Formula	Symmetry	Case	Method	Remark	Electron effective mass m* [m_0]	observed
copper(I) tetrachloroaluminate (CuAlCl4)	P2/m	ε_[100] = +2.4%, uniaxial	PBE+D3(BJ)	-	0.48	-
YScGaN3	P3m1	(0001) plane strained biaxially by +0.75%	DFT (PBE)	-	0.38	-
SnGe3Se3Te	Pm	+0.75% uniaxial strain along [010]	rev-vdW-DF2	-	0.24	-
WSSe	Cm	(100) plane strained biaxially by -1.6%	GFN1-xTB (tight binding)	doubtful	0.56	-
MgCd2Zn2Te5	Imm2	+2% equibiaxial strain in (001), other strain components zero	DFT (PBEsol)	-	0.08	-
ScCu2InO4	C2/m	-	DFT-LDA	-	0.49	-
CdZnTe2	P3m1	-0.8% uniaxial strain along [1-100]	DFT (PBEsol)	-	0.07	-
Hf2Zr4Ni3Pt3Ge6	P-4m2	-	r²SCAN+SOC	-	0.63	-
AlSc3O6	R3	-	revPBE	-	2.45	-
BaO	P4/nmm	on the lattice of PbO	rev-vdW-DF2	-	0.34	unstrained BaO (phase not stated): electron mass = 0.86 m_e (500 to 700 K, polaron, Hall mobility)
In2Ga5AlN8	Cm	-	DFT (PBEsol)	-	0.14	-
Mo2S3Se	-	free-standing 2D crystal, under an in-plane biaxial strain of +0.5%	GFN1-xTB (tight binding)	-	0.54	-
In2Ga2AlP5	R3m	(0001) plane strained biaxially by -1.2%	r²SCAN+rVV10	-	0.13	-
Ba2SnTi3O9	P4/mmm	-	DFT (PBEsol)	-	0.60	-
Au2BiGaO4	P-3m1	-	DFT-LDA	-	0.45	-
RbKAl2Br8	Cmmm	-	rVV10	-	0.31	-
Hf2ZrTiO8	I-42m	+2% uniaxial strain along [110], other dimensions held	r2SCAN meta-GGA	doubtful	2.55	-
Sr3HfZr2O9	P4/mmm	-	r2SCAN meta-GGA	-	0.52	-
Ge5SiN8	Pm	ε_[001] = +2%, uniaxial	DFT (PBE)	-	0.27	-
Ca2BiVO6	I4/m	-	DFT-LDA	doubtful	2.16	-
MgCd2ZnTe4	Cm	+3% shear strain between [100] and [010]	GLLB-SC	-	0.12	-
gamma-CuI	F-43m	-	r2SCAN meta-GGA	-	0.18	electron mass = 0.33 m_e (weighted average over directions)
rubidium silver bismuth chloride (Rb2AgBiCl6)	Fm-3m	-	DFT (PBEsol)	-	0.37	-
NaAuC2N2	R-3	-	DFT (PBEsol)	-	0.21	-